DFT results

hybrid DFT (HSE06) gives a neutral In antisite on the Pd site (In(Pd)) in InPd₂RhSc₄ (R3̄m) (calculated in a cell of 32 atoms) a D(E) averaged from about 0.4 eV below to about 0.4 eV above EF of 0.456 states/eV per atom.